DFT results

Formula  Symmetry  Method  Remark  Formation energy from the elements [eV/atom]
KHgH3  Pm-3m  hybrid DFT (HSE06)  -  0.09
PbSSe₃W  Pm, #6  MS-B86bl  doubtful: it includes the strain energy of another functional's geometry  -0.14
Pd6CoNi2Sn3  C2/m  MACE-MPA-0 (machine-learned potential)  -  -0.31
Bi₄Cd₃Cu₄Mg  P4̄3m, #215  hybrid DFT (HSE06)  doubtful: it includes the strain energy of another functional's geometry  -0.03
CdSe₂Sn₂Te  Fmmm, #69  DFT (PBEsol)  -  -0.38
Nb₅V₃  P4/mmm, #123  RPA@r2SCAN  -  0.04
Sc7Ge2Te2  Imm2  DFT (PBEsol)  -  -0.87
Co₂Cu₃Zr₃  P6̄2m, #189  MACE-MPA-0 (machine-learned potential)  -  -0.22